Relaxed structures from a DFT study of Pt on Mg's site in Mg3CdTe4 (P-43m)

They can include metastable forms and reference structures, such as a clean host or a free molecule. Learned potentials proposed many of the starting structures, and made any amorphous part.

A periodic cell (Cd12Mg35PtTe48, charge +2), relaxed in r2SCAN+rVV10:
96
Lattice="6.4584 12.9167 6.4584 6.4584 6.4584 -12.9167 -6.4584 12.9167 -6.4584" pbc="T T T"
Te 1.658 21.146 -17.46
Mg 3.236 12.905 -16.134
Mg 3.341 19.334 -16
Te 4.832 14.512 -14.498
Te 1.62 17.736 -14.54
Te 4.829 27.438 -14.518
Cd 0.017 19.471 -12.995
Mg 3.23 16.151 -12.89
Mg 3.366 22.475 -12.882
Cd 6.483 6.563 -12.798
Cd 6.467 12.903 -12.849
Te -1.64 17.818 -11.359
Te 1.582 14.572 -11.289
Te 4.861 17.738 -11.298
Te 1.636 21.006 -11.293
Te 4.832 24.203 -11.303
Te 4.726 11.153 -11.197
Te 8.106 14.514 -11.227
Te 8.105 27.481 -11.242
Pt 6.445 9.823 -9.782
Mg -3.249 12.953 -9.669
Mg -0.041 16.205 -9.696
Mg 6.487 16.169 -9.681
Mg 3.239 19.345 -9.712
Mg 0.007 22.578 -9.667
Mg 6.459 22.601 -9.703
Mg 3.207 25.801 -9.706
Mg 6.439 29.047 -9.673
Mg 3.114 12.961 -9.646
Te 4.909 8.285 -8.32
Te 8.13 11.016 -8.186
Te 1.557 11.3 -8.096
Te 4.861 14.498 -8.145
Te -1.669 14.592 -8.051
Te 1.653 17.726 -8.098
Te 8.119 17.759 -8.089
Te 4.792 21.023 -8.131
Te 1.621 24.19 -8.095
Te 8.047 24.237 -8.095
Te 4.773 27.47 -8.118
Te 11.325 21.056 -8.027
Mg 3.19 9.765 -6.495
Cd 6.454 12.816 -6.543
Mg 3.258 16.106 -6.489
Mg 9.692 16.147 -6.462
Cd 0.085 19.415 -6.452
Cd 6.395 19.357 -6.524
Mg 9.537 22.541 -6.519
Mg 3.22 22.611 -6.463
Cd 6.388 25.854 -6.457
Mg -3.233 9.703 -6.418
Cd -0.015 12.96 -6.42
Mg -3.189 16.247 -6.408
Te 1.668 8.077 -4.875
Te 4.857 11.233 -4.857
Te 8.089 14.476 -4.907
Te 4.822 17.718 -4.851
Te -1.614 11.279 -4.789
Te 1.698 14.523 -4.827
Te -1.527 17.744 -4.801
Te 11.301 17.754 -4.819
Te 7.983 21.012 -4.844
Te 1.653 21.05 -4.774
Te 4.777 24.226 -4.815
Mg 6.483 16.123 -3.287
Mg -3.151 19.345 -3.259
Mg 9.641 19.399 -3.347
Mg 0.014 3.249 -3.226
Mg 3.238 6.468 -3.22
Mg 0.042 9.652 -3.212
Mg 3.281 12.888 -3.23
Mg 0.104 16.143 -3.214
Mg 3.247 19.363 -3.242
Mg 0.005 22.633 -3.164
Mg 6.382 22.615 -3.229
Te 4.867 14.545 -1.653
Te 8.107 17.779 -1.683
Te 1.628 4.835 -1.593
Te 4.84 8.071 -1.614
Te 1.698 11.234 -1.634
Te -1.482 14.514 -1.605
Te 1.689 17.747 -1.608
Te 4.788 21.022 -1.62
Te 1.625 24.279 -1.538
Mg 3.264 9.659 0.041
Cd 0.131 12.881 0.044
Cd 6.468 12.911 0.012
Mg 3.283 16.13 0
Mg 9.667 16.168 -0.026
Cd 0.056 19.374 0.022
Cd 6.435 19.376 -0.027
Te 8.093 14.578 1.634
Te 4.842 17.751 1.644
Te 4.845 11.281 1.666
Te 1.699 14.565 1.672
Mg 3.288 12.935 3.27

A periodic cell (Cd12Mg35PtTe48, atomic moments summing to 1.4 μB), relaxed in r2SCAN+rVV10:
96
Lattice="6.4584 12.9167 6.4584 6.4584 6.4584 -12.9167 -6.4584 12.9167 -6.4584" pbc="T T T"
Cd 0.013 19.422 -19.28
Te 1.689 20.98 -17.592
Mg 3.238 12.914 -16.12
Mg 3.297 19.308 -16.067
Te 4.846 14.524 -14.509
Te 1.632 17.713 -14.527
Te 4.79 27.435 -14.543
Cd -0.006 19.442 -12.993
Mg 3.189 22.588 -12.959
Mg 3.231 9.71 -12.861
Mg 3.238 16.132 -12.891
Cd 6.458 25.83 -12.904
Cd 6.449 12.872 -12.822
Te 1.599 14.572 -11.268
Te 4.828 17.744 -11.269
Te -1.636 17.795 -11.321
Te 1.625 21.011 -11.285
Te 4.794 24.185 -11.307
Te 8.095 27.458 -11.261
Te 8.097 14.555 -11.25
Te 8.115 21.019 -11.25
Te 4.774 11.307 -11.148
Pt 6.456 9.682 -9.93
Mg 3.263 6.507 -9.691
Mg -0.018 9.696 -9.672
Mg -3.244 12.919 -9.661
Mg 9.651 12.864 -9.681
Mg -0.032 16.185 -9.689
Mg 6.462 16.159 -9.669
Mg 3.22 19.382 -9.687
Mg 6.448 22.614 -9.683
Mg 3.214 25.822 -9.696
Mg 6.455 29.05 -9.674
Mg 3.161 12.975 -9.619
Mg 9.711 19.396 -9.643
Te 4.95 8.232 -8.236
Te 7.968 11.125 -8.235
Te 1.605 11.287 -8.062
Te -1.647 14.567 -8.074
Te 4.819 14.574 -8.075
Te 1.627 17.749 -8.081
Te 8.1 17.752 -8.075
Te 4.812 21.018 -8.087
Te 1.625 24.197 -8.084
Te 8.089 24.201 -8.069
Te 4.801 27.461 -8.095
Te 11.3 21.036 -8.028
Mg 3.227 3.239 -6.453
Cd 0.004 6.46 -6.453
Mg 3.274 9.698 -6.499
Cd 6.463 12.848 -6.543
Cd 6.455 19.388 -6.452
Mg -3.238 9.689 -6.436
Cd -0.016 12.926 -6.426
Mg -3.24 16.133 -6.397
Mg 9.684 16.142 -6.444
Mg 3.228 16.164 -6.436
Cd -0.001 19.386 -6.438
Mg 3.218 22.607 -6.444
Cd 6.439 25.837 -6.447
Te 8.076 14.505 -4.866
Te 1.683 8.085 -4.845
Te -1.61 11.244 -4.796
Te 4.834 11.28 -4.831
Te 1.644 14.551 -4.809
Te -1.618 17.735 -4.804
Te 11.28 17.735 -4.802
Te 4.83 17.755 -4.807
Te 1.629 21.021 -4.793
Te 8.074 21.022 -4.806
Te 4.806 24.204 -4.808
Mg 0.006 3.234 -3.196
Mg 3.226 6.447 -3.202
Mg 0.034 9.648 -3.207
Mg 6.454 9.684 -3.227
Mg 3.245 12.909 -3.226
Mg 0.015 16.141 -3.212
Mg 6.479 16.139 -3.244
Mg 3.227 19.377 -3.212
Mg -0.011 22.607 -3.188
Te 1.631 4.816 -1.579
Te 4.822 8.096 -1.622
Te 1.651 11.275 -1.62
Te -1.601 14.544 -1.606
Te 4.836 14.558 -1.634
Te 1.643 17.737 -1.617
Te 8.115 17.765 -1.647
Te 4.813 21.015 -1.619
Te 1.615 24.222 -1.585
Mg 3.239 9.684 0.028
Cd 0.031 12.913 0.031
Cd 6.461 12.922 0.015
Mg 3.245 16.146 0.015
Te 4.828 11.293 1.662
Te 8.093 14.564 1.652
Te 4.837 17.742 1.653

A periodic cell (Cd12Mg35PtTe48, charge -2), relaxed in r2SCAN+rVV10:
96
Lattice="6.4584 12.9167 6.4584 6.4584 6.4584 -12.9167 -6.4584 12.9167 -6.4584" pbc="T T T"
Te 1.561 21.096 -17.66
Mg 3.15 19.422 -16.197
Mg 3.223 12.92 -16.134
Mg -0.006 16.176 -16.146
Te 4.781 21.019 -14.558
Te 4.798 27.469 -14.563
Te 1.624 17.752 -14.544
Cd -0.091 19.436 -12.989
Mg 3.136 22.66 -12.973
Mg 3.291 9.734 -12.865
Cd 0.012 12.925 -12.918
Cd 6.361 12.852 -12.861
Mg 3.212 16.146 -12.932
Cd 6.418 19.394 -12.934
Cd 6.428 25.846 -12.915
Te 1.64 14.549 -11.273
Te 8.075 14.536 -11.29
Te -1.634 17.731 -11.272
Te 4.815 17.737 -11.279
Te 1.618 21.003 -11.296
Te 8.08 21.007 -11.281
Te 4.806 24.19 -11.29
Te 8.083 27.468 -11.28
Te 4.888 11.196 -11.203
Mg 0.022 9.692 -9.683
Pt 6.44 9.672 -9.698
Mg -3.234 12.914 -9.672
Mg 3.289 12.857 -9.741
Mg -0.009 16.134 -9.69
Mg 6.443 16.116 -9.689
Mg 3.204 19.383 -9.704
Mg 9.683 19.382 -9.669
Mg 6.445 22.617 -9.688
Mg 3.22 25.84 -9.702
Mg 3.293 6.504 -9.64
Mg 9.596 12.862 -9.632
Te 4.879 8.175 -8.178
Te 7.991 11.194 -8.183
Te 1.649 11.284 -8.092
Te 4.808 14.54 -8.087
Te -1.643 14.557 -8.088
Te 1.621 17.747 -8.089
Te 8.075 17.733 -8.093
Te 4.812 21.007 -8.092
Te 11.276 21.002 -8.086
Te 1.621 24.199 -8.099
Te 8.091 24.188 -8.091
Te 4.818 27.469 -8.098
Mg 3.231 3.242 -6.455
Cd 0.014 6.469 -6.452
Mg 3.285 9.637 -6.512
Mg -3.238 9.7 -6.455
Cd -0.007 12.902 -6.474
Cd 6.527 12.859 -6.522
Mg 3.222 16.133 -6.471
Mg 3.221 22.611 -6.457
Cd -6.384 12.983 -6.393
Mg -3.302 16.098 -6.412
Mg 9.686 16.151 -6.441
Cd -0.04 19.362 -6.448
Cd 6.473 19.393 -6.442
Te 1.64 8.104 -4.818
Te -1.645 11.29 -4.821
Te 4.812 11.294 -4.84
Te 1.617 14.558 -4.819
Te 8.078 14.567 -4.812
Te -1.673 17.743 -4.818
Te 4.808 17.745 -4.827
Te 11.28 17.753 -4.834
Te 1.624 21.006 -4.829
Te 8.108 21.012 -4.816
Te 4.823 24.2 -4.823
Mg 6.442 9.688 -3.263
Mg -0.004 3.234 -3.197
Mg 3.214 6.439 -3.231
Mg -0.013 9.689 -3.24
Mg 3.219 12.903 -3.245
Mg -0.044 16.145 -3.233
Mg 6.456 16.156 -3.223
Mg 3.219 19.376 -3.223
Mg -0.014 22.599 -3.223
Te -1.643 8.109 -1.651
Te 1.625 4.835 -1.62
Te 4.812 8.101 -1.643
Te 1.621 11.287 -1.628
Te 4.805 14.551 -1.637
Te 1.614 17.739 -1.635
Te 8.089 17.746 -1.635
Te 4.818 21.014 -1.636
Te 1.626 24.184 -1.648
Mg 3.202 9.671 0.009
Cd 6.453 12.924 0.004
Mg 3.217 16.151 0.005
Te 4.81 11.283 1.63
Te 8.089 14.555 1.639
Te 4.821 17.742 1.634

A periodic cell (Cd12Mg35PtTe48, charge -1, atomic moments summing to 0.7 μB), relaxed in r2SCAN+rVV10:
96
Lattice="6.4584 12.9167 6.4584 6.4584 6.4584 -12.9167 -6.4584 12.9167 -6.4584" pbc="T T T"
Cd 0.08 19.436 -19.245
Te 1.626 21.032 -17.541
Mg 3.242 12.894 -16.11
Mg 3.251 19.332 -16.12
Te 1.633 17.705 -14.54
Cd -0.071 19.432 -13.047
Mg 3.162 22.639 -13.031
Cd 0.009 12.907 -12.915
Mg 3.231 16.123 -12.908
Cd 6.447 25.819 -12.918
Mg 3.295 9.715 -12.803
Cd 6.387 12.845 -12.789
Te 1.61 21.015 -11.363
Te 1.599 14.572 -11.267
Te -1.645 17.767 -11.31
Te 4.827 17.75 -11.293
Te 4.806 24.165 -11.317
Te 8.098 27.428 -11.266
Te 4.835 11.251 -11.098
Mg -0.008 9.689 -9.682
Pt 6.462 9.686 -9.688
Mg -3.229 12.929 -9.656
Mg 3.204 12.942 -9.672
Mg -0.049 16.169 -9.687
Mg 6.463 16.156 -9.695
Mg 3.2 19.403 -9.741
Mg 6.464 22.621 -9.689
Mg 3.226 25.816 -9.725
Mg 6.456 29.043 -9.69
Mg 9.727 19.406 -9.643
Te 4.842 8.11 -8.294
Te 8.081 11.259 -8.278
Te 1.612 11.294 -8.085
Te -1.667 14.584 -8.051
Te 4.815 14.582 -8.097
Te 1.63 17.76 -8.119
Te 8.1 17.751 -8.096
Te 4.804 21.015 -8.119
Te 1.621 24.192 -8.116
Te 8.116 24.169 -8.053
Te 4.814 27.438 -8.104
Te 11.315 21.02 -8.017
Mg 3.297 9.646 -6.572
Cd 6.52 12.86 -6.594
Cd 0.022 6.454 -6.453
Cd -0.024 12.919 -6.45
Mg 9.692 16.132 -6.471
Mg 3.222 16.166 -6.472
Cd 0 19.389 -6.471
Cd 6.45 19.391 -6.477
Mg 3.225 22.613 -6.469
Mg 3.235 29.058 -6.462
Mg -3.233 9.677 -6.436
Mg -3.3 16.119 -6.343
Te 1.685 8.091 -4.853
Te 4.842 11.278 -4.904
Te 8.085 14.526 -4.862
Te -1.611 11.244 -4.805
Te 1.644 14.555 -4.836
Te 4.823 17.749 -4.831
Te 11.281 17.711 -4.835
Te -1.612 17.754 -4.829
Te 1.639 21.021 -4.822
Te 8.072 21.001 -4.82
Te 4.809 24.206 -4.816
Mg 6.452 9.683 -3.286
Mg 3.251 12.888 -3.278
Mg 6.458 16.116 -3.26
Mg 9.668 19.335 -3.253
Mg 0.015 3.231 -3.176
Mg 3.211 6.434 -3.215
Mg 0.031 9.641 -3.228
Mg 0.005 16.143 -3.235
Mg 3.23 19.375 -3.228
Mg 0.024 22.632 -3.211
Te 4.824 8.105 -1.655
Te 1.648 11.286 -1.65
Te 4.817 14.534 -1.652
Te 1.625 4.83 -1.569
Te -1.61 8.068 -1.61
Te -1.618 14.544 -1.638
Te 1.646 17.729 -1.632
Te 8.071 17.702 -1.645
Te -1.61 21.022 -1.648
Te 4.821 21.003 -1.625
Te 1.643 24.216 -1.596
Mg 3.239 9.699 -0.004
Cd 0.023 12.927 0
Cd 6.47 12.922 -0.002
Mg 3.252 16.142 0.006
Te 1.641 8.118 1.62
Te 4.832 11.297 1.645
Te 8.095 14.559 1.649
Te 1.661 14.556 1.654
Te 4.847 17.732 1.653
Mg 3.245 6.486 3.207

A periodic cell (Cd12Mg35PtTe48, charge +1, atomic moments summing to 0.7 μB), relaxed in r2SCAN+rVV10:
96
Lattice="6.4584 12.9167 6.4584 6.4584 6.4584 -12.9167 -6.4584 12.9167 -6.4584" pbc="T T T"
Te 1.699 20.951 -17.45
Mg 3.246 12.882 -16.092
Te 4.868 14.495 -14.488
Te 1.636 17.67 -14.525
Te 4.826 27.446 -14.529
Cd 0.011 19.414 -13.018
Mg 3.211 22.552 -13.022
Mg 3.257 16.116 -12.877
Cd 6.464 25.806 -12.893
Cd 6.452 6.501 -12.775
Mg 3.221 9.694 -12.797
Cd 6.485 12.889 -12.789
Te 1.554 14.6 -11.277
Te 8.119 14.591 -11.252
Te -1.654 17.804 -11.347
Te 4.84 17.758 -11.286
Te 1.619 21.021 -11.342
Te 4.781 24.151 -11.336
Te 8.1 27.419 -11.239
Te 4.77 11.35 -11.034
Pt 6.451 9.691 -9.919
Mg -0.068 16.213 -9.673
Mg 6.476 16.197 -9.674
Mg 3.222 19.396 -9.718
Mg 6.455 22.614 -9.681
Mg 3.214 25.792 -9.719
Mg 6.453 29.004 -9.667
Mg -3.251 12.934 -9.635
Mg 3.085 13.066 -9.579
Mg 9.735 19.413 -9.62
Te 4.939 8.193 -8.336
Te 8.002 11.162 -8.338
Te 1.569 11.306 -8.085
Te 4.823 14.613 -8.092
Te 1.632 17.767 -8.105
Te 8.11 17.771 -8.069
Te 4.8 21.026 -8.1
Te 1.616 24.192 -8.1
Te 4.785 27.43 -8.102
Te -1.683 14.59 -8.024
Te 11.313 21.057 -7.972
Te 8.1 24.183 -8.027
Mg 3.263 9.736 -6.561
Cd 6.445 12.868 -6.586
Mg 9.678 16.131 -6.464
Cd 0.037 19.423 -6.457
Cd 6.428 19.387 -6.471
Mg 3.213 22.616 -6.452
Cd 0.002 6.45 -6.447
Cd -0.029 12.946 -6.41
Mg 3.222 16.193 -6.44
Cd 6.421 25.821 -6.444
Mg -3.24 16.166 -6.324
Te 1.718 8.086 -4.888
Te 4.851 11.269 -4.887
Te 8.08 14.479 -4.897
Te -1.585 11.206 -4.804
Te 1.666 14.547 -4.823
Te -1.561 17.749 -4.8
Te 11.278 17.698 -4.794
Te 4.831 17.756 -4.806
Te 1.639 21.041 -4.78
Te 8.041 21.015 -4.79
Te 4.778 24.217 -4.794
Mg 6.459 9.684 -3.255
Mg 6.474 16.114 -3.267
Mg 9.652 19.348 -3.281
Mg -3.177 19.395 -3.283
Mg 0.017 3.235 -3.171
Mg 3.227 6.455 -3.201
Mg 0.075 9.617 -3.208
Mg 3.269 12.902 -3.248
Mg 0.063 16.138 -3.206
Mg 3.228 19.378 -3.21
Mg 0.01 22.638 -3.171
Mg 6.395 22.611 -3.211
Mg -3.082 12.761 -3.093
Te 4.832 8.104 -1.634
Te 1.674 11.273 -1.64
Te -1.552 14.521 -1.619
Te 4.845 14.546 -1.643
Te 1.664 17.735 -1.602
Te 8.095 17.732 -1.645
Te 4.806 21.003 -1.601
Te 1.641 4.816 -1.542
Te 1.624 24.249 -1.528
Mg 3.275 9.716 0.016
Cd 0.086 12.907 0.046
Cd 6.474 12.926 0.012
Mg 3.271 16.14 0.02
Mg 9.678 16.129 -0.001
Mg 3.209 22.575 0.042
Te 4.844 11.311 1.679
Te 1.682 14.568 1.682
Te 8.092 14.564 1.668
Te 4.854 17.734 1.673

A periodic cell (Cd6Mg17PtTe24, charge +2), relaxed in r2SCAN+rVV10 with forces of up to 0.12 eV/Å left:
48
Lattice="6.4584 -6.4584 6.4584 6.4584 -6.4584 -6.4584 6.4584 12.9167 0" pbc="T T T"
Cd 12.848 6.502 -6.327
Te 8.095 1.646 -4.76
Te 11.299 4.792 -4.757
Te 8.207 -4.868 -4.577
Pt 6.476 -3.25 -3.497
Mg 9.756 -0.024 -3.331
Mg 9.645 6.469 -3.323
Mg 12.963 3.153 -3.228
Mg 9.877 -6.627 -3.122
Te 4.962 -4.625 -1.853
Te 7.981 -1.854 -1.863
Te 8.128 4.858 -1.651
Te 11.296 -11.254 -1.558
Te 11.396 -4.936 -1.569
Te 14.593 -1.656 -1.645
Te 11.276 1.575 -1.649
Te 4.815 1.668 -1.603
Te 14.596 4.771 -1.611
Cd 6.503 -6.434 -0.107
Mg 9.724 -3.338 -0.062
Mg 3.216 -3.144 -0.062
Cd 6.454 -0.057 -0.113
Mg 16.159 -3.243 0.013
Cd 12.924 -0.049 -0.023
Mg 9.701 3.216 -0.037
Cd 6.485 6.482 -0.023
Cd 13.004 -6.537 0.136
Mg 16.127 3.177 0.091
Mg 3.286 3.269 0.084
Te 8.128 1.528 1.542
Te 11.271 4.91 1.539
Te 8.051 -4.797 1.583
Te 4.898 -1.687 1.578
Te 11.226 -1.667 1.571
Te 8.17 8.103 1.575
Te 14.463 1.653 1.661
Te 4.939 4.787 1.666
Te 11.198 -8.071 1.913
Mg 12.892 -3.171 3.228
Mg 9.688 -0.046 3.243
Mg 6.557 3.129 3.231
Mg 12.837 3.303 3.226
Mg 9.711 6.481 3.243
Mg 6.471 -3.241 3.267
Mg 9.525 -6.307 3.357
Te 11.27 1.628 4.815
Te 8.103 -1.686 4.9
Te 14.457 4.907 4.885

A periodic cell (Cd12Mg35PtTe48, charge +2), relaxed in r2SCAN+rVV10:
96
Lattice="6.4584 12.9167 6.4584 6.4584 6.4584 -12.9167 -6.4584 12.9167 -6.4584" pbc="T T T"
Te 1.697 21.003 -17.446
Mg 3.24 12.907 -16.125
Te 4.853 14.513 -14.499
Te 1.63 17.696 -14.525
Te 4.79 27.415 -14.537
Cd 0.038 19.427 -12.977
Mg 3.253 22.491 -12.956
Mg 3.249 16.131 -12.875
Cd 6.47 25.809 -12.902
Cd 6.442 6.519 -12.817
Cd 6.496 12.914 -12.847
Te 1.552 14.603 -11.285
Te -1.654 17.809 -11.35
Te 4.836 17.756 -11.276
Te 1.621 21.012 -11.281
Te 4.776 24.17 -11.335
Te 8.09 27.449 -11.258
Te 8.093 14.568 -11.233
Te 4.755 11.31 -11.073
Pt 6.438 9.713 -9.912
Mg -3.26 12.942 -9.663
Mg -0.061 16.214 -9.681
Mg 6.47 16.202 -9.661
Mg 3.232 19.375 -9.682
Mg -0.005 22.593 -9.663
Mg 6.443 22.618 -9.696
Mg 3.199 25.79 -9.709
Mg 6.447 29.023 -9.673
Mg 3.066 13.049 -9.595
Mg 9.727 19.418 -9.631
Te 4.969 8.278 -8.286
Te 7.969 11.056 -8.272
Te 1.56 11.313 -8.082
Te 4.82 14.58 -8.107
Te 1.627 17.748 -8.089
Te 8.106 17.788 -8.066
Te 4.797 21.043 -8.097
Te 1.609 24.195 -8.081
Te 8.073 24.222 -8.071
Te 4.777 27.447 -8.116
Te -1.675 14.574 -8.046
Te 11.316 21.075 -8.01
Mg 3.223 9.783 -6.507
Cd 6.399 12.863 -6.544
Mg 9.672 16.138 -6.474
Cd 6.425 19.409 -6.477
Cd 6.403 25.841 -6.451
Mg -3.246 9.68 -6.425
Cd -0.026 12.959 -6.403
Mg -3.217 16.183 -6.394
Mg 3.23 16.177 -6.442
Cd 0.039 19.408 -6.443
Mg 3.198 22.611 -6.441
Mg 9.629 22.615 -6.438
Te 1.702 8.087 -4.884
Te 8.077 14.475 -4.906
Te -1.589 11.228 -4.801
Te 4.84 11.263 -4.834
Te 1.678 14.542 -4.819
Te -1.572 17.719 -4.803
Te 11.284 17.727 -4.809
Te 4.836 17.761 -4.824
Te 1.623 21.036 -4.769
Te 8.042 21.06 -4.809
Te 4.774 24.223 -4.808
Mg 6.485 16.134 -3.282
Mg -3.203 19.347 -3.3
Mg 9.664 19.402 -3.324
Mg 0.011 3.249 -3.221
Mg 3.232 6.466 -3.208
Mg 0.073 9.638 -3.211
Mg 3.262 12.917 -3.215
Mg 0.069 16.13 -3.205
Mg 3.228 19.373 -3.217
Mg -0.021 22.625 -3.17
Mg 6.386 22.633 -3.214
Mg -3.073 12.786 -3.076
Te 8.114 17.781 -1.674
Te 1.633 4.817 -1.575
Te 4.821 8.086 -1.607
Te 1.677 11.265 -1.624
Te -1.524 14.514 -1.602
Te 4.858 14.569 -1.646
Te 1.661 17.736 -1.611
Te 4.795 21.022 -1.619
Te 1.614 24.259 -1.544
Mg 3.263 9.701 0.034
Cd 6.456 12.928 0.013
Mg 3.267 16.148 0.008
Mg 9.671 16.153 -0.028
Cd 6.45 19.387 -0.016
Cd 0.1 12.896 0.065
Te 8.091 14.578 1.641
Te 4.848 17.758 1.646
Te 4.831 11.31 1.68
Te 1.683 14.579 1.679

A periodic cell (Cd6Mg17PtTe24, atomic moments summing to 1.4 μB), relaxed in r2SCAN+rVV10 with forces of up to 0.10 eV/Å left:
48
Lattice="6.4584 -6.4584 6.4584 6.4584 -6.4584 -6.4584 6.4584 12.9167 0" pbc="T T T"
Cd 6.489 -6.433 -6.402
Te 11.275 -1.622 -4.818
Te 8.087 1.67 -4.802
Te 11.307 4.81 -4.812
Te 7.971 -4.753 -4.648
Pt 6.237 -3.177 -3.314
Mg 9.637 -6.461 -3.183
Mg 9.616 -0.045 -3.231
Mg 12.924 3.183 -3.228
Mg 9.748 6.475 -3.219
Te 11.265 -4.795 -1.665
Te 7.928 -1.762 -1.747
Te 11.303 -11.294 -1.611
Te 4.991 -4.84 -1.641
Te 1.653 -1.617 -1.611
Te 14.558 -1.644 -1.645
Te 11.259 1.582 -1.643
Te 4.776 1.682 -1.571
Te 8.112 4.834 -1.647
Te 14.566 4.754 -1.605
Cd 12.953 -6.369 -0.053
Mg 9.745 -9.696 0.049
Mg 9.611 -3.251 -0.046
Mg 3.296 -3.238 -0.042
Mg 16.158 -3.223 0.003
Cd 6.431 -0.042 -0.048
Cd 12.935 -0.006 0.009
Mg 9.684 3.208 -0.011
Cd 12.96 6.391 0.042
Cd 6.47 6.451 -0.001
Mg 3.142 3.246 0.089
Te 11.314 -7.972 1.603
Te 11.246 -1.656 1.586
Te 4.789 -1.609 1.649
Te 8.08 1.591 1.598
Te 11.271 4.793 1.648
Te 8.132 8.091 1.603
Te 8.076 -4.821 1.658
Te 14.571 1.633 1.661
Mg 6.432 -3.209 3.235
Mg 12.873 -3.21 3.244
Mg 9.696 -0.013 3.212
Mg 6.466 3.225 3.197
Mg 9.701 6.462 3.235
Mg 9.695 -6.421 3.258
Mg 12.927 3.231 3.256
Te 8.088 -1.625 4.828
Te 11.28 1.622 4.825

A periodic cell (Cd6Mg17PtTe24, charge +1, atomic moments summing to 0.7 μB), relaxed in r2SCAN+rVV10 with forces of up to 0.14 eV/Å left:
48
Lattice="6.4584 -6.4584 6.4584 6.4584 -6.4584 -6.4584 6.4584 12.9167 0" pbc="T T T"
Te 11.215 -1.614 -4.807
Te 11.355 4.74 -4.801
Te 7.806 -4.75 -4.708
Mg 9.554 -0.015 -3.259
Mg 9.531 -6.464 -3.19
Pt 6.18 -3.237 -3.211
Mg 12.975 3.11 -3.213
Mg 9.791 6.417 -3.24
Te 11.177 -4.772 -1.724
Te 7.756 -1.695 -1.729
Te 11.243 1.554 -1.652
Te 5.112 -4.969 -1.554
Te 1.735 -1.679 -1.65
Te 14.551 -1.66 -1.645
Te 14.631 4.671 -1.561
Te 8.113 4.845 -1.65
Te 4.736 1.761 -1.547
Cd 12.983 -6.257 -0.165
Mg 9.549 -3.249 -0.07
Mg 3.343 -3.285 -0.035
Mg 16.166 -3.231 -0.006
Cd 12.947 -0.007 -0.005
Cd 6.308 0.057 0.048
Mg 9.679 3.198 -0.039
Cd 6.438 6.431 -0.002
Mg 9.86 -9.758 0.088
Mg 3.056 3.312 0.089
Cd 13.062 6.228 0.162
Te 11.204 -1.64 1.533
Te 11.534 -7.968 1.605
Te 14.506 -4.739 1.644
Te 8.067 1.621 1.599
Te 8.154 8.042 1.573
Te 8.124 -4.865 1.677
Te 4.738 -1.613 1.678
Te 14.629 1.599 1.66
Te 11.27 4.72 1.676
Mg 6.44 -3.228 3.216
Mg 12.841 -3.151 3.23
Mg 9.698 0.011 3.182
Mg 6.437 3.248 3.188
Mg 9.694 6.42 3.223
Mg 9.783 -6.428 3.287
Mg 12.961 3.17 3.253
Te 8.064 -1.588 4.774
Te 11.281 1.609 4.821
Te 11.329 8.033 4.812
Cd 12.912 6.341 6.41

A periodic cell (Cd6Mg17PtTe24, charge +3, net moment 1 μB), relaxed in HSE06 with forces of up to 0.13 eV/Å left:
48
Lattice="6.4584 -6.4584 6.4584 6.4584 -6.4584 -6.4584 6.4584 12.9167 0" pbc="T T T"
Te 8.098 1.619 -4.769
Te 11.282 4.834 -4.766
Te 8.07 -4.662 -4.624
Mg 9.82 0.003 -3.363
Mg 9.562 6.452 -3.357
Pt 6.456 -3.237 -3.243
Mg 12.927 3.189 -3.232
Mg 9.798 -6.519 -3.136
Te 4.847 -4.615 -1.818
Te 8.068 -1.847 -1.833
Te 8.102 4.85 -1.653
Te 11.262 -11.225 -1.617
Te 8.092 -8.076 -1.639
Te 11.393 -4.927 -1.574
Te 14.586 -1.651 -1.629
Te 4.833 1.616 -1.638
Te 11.279 1.595 -1.649
Cd 6.447 -0.026 -0.052
Mg 9.69 3.224 -0.054
Cd 6.476 -6.445 -0.047
Mg 9.791 -3.37 0.025
Mg 16.151 -3.235 0.02
Mg 3.125 -3.096 0.031
Cd 12.915 -0.042 -0.038
Mg 16.042 3.147 0.001
Mg 3.346 3.311 -0.004
Cd 6.473 6.488 -0.038
Cd 13.066 -6.535 0.067
Cd 19.232 0.065 0.065
Te 8.146 1.539 1.545
Te 11.231 4.911 1.546
Te 8.074 -4.837 1.597
Te 11.258 -1.652 1.594
Te 4.848 -1.629 1.599
Te 8.116 8.103 1.601
Te 14.425 1.687 1.654
Te 4.958 4.764 1.657
Te 11.309 -8.247 1.841
Mg 6.461 -3.233 3.227
Mg 12.909 -3.195 3.219
Mg 9.71 -0.027 3.236
Mg 6.579 3.131 3.239
Mg 12.798 3.316 3.234
Mg 9.67 6.479 3.238
Mg 9.582 -6.403 3.331
Te 8.118 -1.696 4.84
Te 11.258 1.639 4.829
Te 14.441 4.915 4.882

A periodic cell (Cd6Mg17PtTe24, charge +2), relaxed in HSE06 with forces of up to 0.11 eV/Å left:
48
Lattice="6.4584 -6.4584 6.4584 6.4584 -6.4584 -6.4584 6.4584 12.9167 0" pbc="T T T"
Cd 6.366 -6.309 -6.302
Te 8.108 1.602 -4.769
Te 11.274 4.855 -4.764
Te 8.201 -4.692 -4.59
Pt 6.462 -3.253 -3.352
Mg 9.802 -0.043 -3.346
Mg 9.58 6.499 -3.34
Mg 12.923 3.207 -3.23
Mg 9.852 -6.531 -3.132
Te 8.1 -1.918 -1.865
Te 4.803 -4.541 -1.844
Te 11.27 1.59 -1.66
Te 8.11 4.857 -1.666
Te 11.258 -11.217 -1.582
Te 8.09 -8.055 -1.642
Te 14.586 -1.655 -1.637
Te 4.837 1.596 -1.644
Te 11.439 -4.959 -1.539
Cd 6.429 -6.361 -0.132
Cd 6.488 -0.11 -0.136
Mg 9.785 -3.383 -0.002
Mg 16.153 -3.232 0.029
Mg 3.122 -3.08 0.007
Cd 12.897 -0.052 -0.039
Mg 9.688 3.223 -0.049
Mg 16.023 3.18 0.024
Mg 3.372 3.283 0.014
Cd 6.49 6.499 -0.04
Cd 13.015 -6.617 0.163
Te 8.128 1.513 1.52
Te 11.247 4.935 1.521
Te 8.05 -4.826 1.586
Te 11.246 -1.669 1.598
Te 4.872 -1.643 1.588
Te 14.401 1.678 1.643
Te 4.985 4.774 1.648
Te 8.126 8.12 1.608
Te 11.194 -8.226 1.893
Mg 6.462 -3.234 3.245
Mg 12.913 -3.211 3.218
Mg 9.689 -0.034 3.24
Mg 6.579 3.111 3.233
Mg 12.799 3.334 3.228
Mg 9.69 6.486 3.243
Mg 9.53 -6.391 3.335
Te 11.257 1.644 4.82
Te 8.121 -1.704 4.875
Te 14.392 4.949 4.914
